Computed values

When ordered WS$_{1.5}$Se$_{0.5}$ (Cm, #8) (+1% biaxial strain in the (100) plane) is calculated with LDA (remark: doubtful: it includes the strain energy of another functional's geometry), the E$_{strained}$ − E$_{unstrained}$ is 7.757 meV per atom. When BiLiS$_2$ (P4/mmm, #123) (+1.5% biaxial strain in the (001) plane) is calculated with PBE, the E$_{strained}$ − E$_{unstrained}$ is 3.798 meV per atom and the avg. in-plane stress (+ = tension) is 1.888 GPa. We ran PET-OMat-S (machine-learned potential) on AlSbV$_6$ (Pm$\bar{3}$, #200) (+1.5% biaxial strain in the (111) plane) and found that its E$_{strained}$ − E$_{unstrained}$ is 2.282 meV per atom and its avg. in-plane stress (+ = tension) is 1.941 GPa. When PbSn2O3 (P4/nmm) (-0.75% uniaxial strain along [001]) is calculated with LDA, the E$_{strained}$ − E$_{unstrained}$ is 0.105 meV per atom and the axial stress under uniaxial loading (tensile positive) is -0.262 GPa. When GaInSSe (P$\bar{6}$m2, #187) (-2% uniaxial strain along [0001]) is calculated with LDA, the E$_{strained}$ − E$_{unstrained}$ is 1.504 meV per atom and the axial stress under uniaxial loading (tensile positive) is -0.878 GPa. When CoNiO$_2$ (R$\bar{3}$m, #166) (+1.5% uniaxial strain along [0001], other dimensions held) is calculated with rigid-ion Morse (force field), the E$_{strained}$ − E$_{unstrained}$ is 2.099 meV per atom and the axial stress under uniaxial loading (tensile positive) is 4.753 GPa. We ran SevenNet-l3i5+D3(BJ) (machine-learned potential) on GeO$_8$SiSn$_2$ (Imm2, #44) (-3.6% biaxial strain in the (001) plane, other dimensions held) and found that its E$_{strained}$ − E$_{unstrained}$ is 36.33 meV per atom and its avg. in-plane stress (+ = tension) is -16.59 GPa. We ran MACE-MPA-0 (machine-learned potential) on AgBrClLi (P4/mmm, #123) (-2.4% biaxial strain in the (100) plane) and found that its E$_{strained}$ − E$_{unstrained}$ is 3.679 meV per atom and its avg. in-plane stress (+ = tension) is -1.121 GPa. We ran PET-MAD-S 1.6 (machine-learned potential) on AlC$_2$Ti$_3$ (P6$_3$/mmc, #194) (+3% uniaxial strain along [0001], other dimensions held) and found that its E$_{strained}$ − E$_{unstrained}$ is 10.52 meV per atom and its axial stress under uniaxial loading (tensile positive) is 8.507 GPa. We ran LDA on alpha-MoTe$_2$ (-1% biaxial strain in the (0001) plane) and found that its E$_{strained}$ − E$_{unstrained}$ is 2.627 meV per atom and its avg. in-plane stress (+ = tension) is -1.721 GPa. When O$_4$TiW (Cmmm, #65) (+3% uniaxial strain along [010], other dimensions held) is calculated with PET-MAD-S 1.6 (machine-learned potential), the E$_{strained}$ − E$_{unstrained}$ is 13.46 meV per atom and the axial stress under uniaxial loading (tensile positive) is 12.66 GPa. When GaNbO4 (C2/m) (+1.5% biaxial strain in the (010) plane) is calculated with PBEsol, the E$_{strained}$ − E$_{unstrained}$ is 4.768 meV per atom and the avg. in-plane stress (+ = tension) is 4.228 GPa. We ran PBEsol on In6PAs5 (P3m1) (-2.4% biaxial strain in the (0001) plane) and found that its E$_{strained}$ − E$_{unstrained}$ is 12.34 meV per atom and its avg. in-plane stress (+ = tension) is -3.058 GPa. We ran PET-OMat-S (machine-learned potential) on α-MoNa$_2$O$_4$ (-1% uniaxial strain along [001]) and found that its E$_{strained}$ − E$_{unstrained}$ is 0.334 meV per atom and its axial stress under uniaxial loading (tensile positive) is -0.780 GPa. When PtNiO4 (C2/m) (-2% biaxial strain in the (100) plane) is calculated with PBE+D3(BJ), the E$_{strained}$ − E$_{unstrained}$ is 11.15 meV per atom and the avg. in-plane stress (+ = tension) is -7.942 GPa. When PbSi$_5$Sn$_2$ (Pm, #6) (+2.4% biaxial strain in the (001) plane) is calculated with SevenNet-0 (machine-learned potential), the E$_{strained}$ − E$_{unstrained}$ is 5.930 meV per atom and the avg. in-plane stress (+ = tension) is 1.442 GPa.